DFT results

Q: What does HSE06 give for a (110) film of CaPtZn3 (about 10 Å thick ({112} on the underlying tetragonal axes))?
A: The calculated bandgap energy is 0.00 eV.

Q: What does AM05 give for a (11-20)-oriented surface of Rb2O (dirubidium oxide) [R-3m] (thickness t = 8.3 Å)?
A: The surface energy σ is 0.29 J m-2.

Q: What does SevenNet-0 (machine-learned potential) give for ordered Mg0.2Cd0.8O [I4/mmm] (remark: without LO-TO splitting)?
A: The top zone-centre optical mode is 523 cm⁻¹.

Q: What does r2SCAN give for L12 Fe3Pt [Pm-3m]?
A: The electronic DOS in a window of about ±0.4 eV centered on the Fermi energy is 0.788 states/eV per atom, the near-EF spin polarization is -76.55 % and the largest atomic spin magnetic moment is 3.143 Bohr magnetons.
In experiments on Fe3Pt (Pm-3m), the ordered moment is 2.7 μB (ordered fcc, for Fe).

Q: What does r2SCAN+rVV10 give for an ultrathin sheet of tantalum tin sulfide TaSnS4 [P2_1/m] (1-layer slab)?
A: The ΔHf is -0.84 eV/atom.

Task: estimate the EAM (force field) result for the Zr-Au-Ag compound Zr6AuAg [I4/mmm] (remark: without LO-TO splitting).
Answer: top zone-centre optical mode 192 cm⁻¹

Q: What does r2SCAN give for a W(Nb) center in L10 NbIr (4.17% W doping)?
A: The unit-cell parameter a is 2.858 Å, the cell length c is 3.869 Å, the doped-site bond distance d_avg, averaged over the 12 nearest neighbours is 2.781 Å and the volume change per atom is -0.243 %.

Q: What does RPA@r2SCAN give for SrSnSeS [Cm]?
A: The ΔHf is -1.46 eV/atom.

Task: estimate the PBEsol result for a (110)-oriented surface of nickel aluminum phosphide NiAlP [F-43m] (thickness t = 11.5 Å).
Answer: surface energy σ 1.25 J m-2

Q: What does r2SCAN give for an As(Ge) center (site 1 of 2) in Ni2Ge (dinickel germanide) [P-62m] (on 1 of 9 sublattice sites)?
A: The unit-cell parameter a is 6.435 Å, the cell length c is 2.946 Å, the doped-site bond distance d_avg, averaged over the 9 nearest neighbours is 2.369 Å and the volume change per atom is 0.171 %.

Task: estimate the HISS+SOC result for Sc2ZrCoCu2Al3 [Amm2].
Answer: electronic DOS in a window of about ±0.4 eV centered on the Fermi energy 0.523 states/eV per atom

Q: What does r2SCAN give for a Sb(Sn) center (site 2 of 3) in Ba-Rh-Ir-Sn compound Ba2Rh3IrSn4 [P-4m2] (on 1 of 16 sublattice sites)?
A: The electronic DOS in a window of about ±0.4 eV centered on the Fermi energy is 0.592 states/eV per atom.

Q: What does r2SCAN give for the magnesium yttrium aluminum germanide MgYAlGe2 [P3m1]?
A: The electronic DOS in a window of about ±0.2 eV centered on the Fermi energy is 0.127 states/eV per atom.

Q: What does r2SCANh give for double perovskite strontium aluminum tantalate?
A: The calculated maximum gap around the Fermi energy is 5.066 eV and the calculated highest occupied to lowest unoccupied eigenvalue gap is 5.066 eV.

Q: What does HSE06 give for BaSr3Ca2Tc2O12 [P-4] (remark: doubtful: the run may have ended in a false, metastable or unconverged electronic or spin state)?
A: The calculated bandgap energy is 0.00 eV.

Task: estimate the WC result for Y2InGaAl4 [P4/mmm].
Answer: electronic DOS in a window of about ±0.4 eV centered on the Fermi energy 0.352 states/eV per atom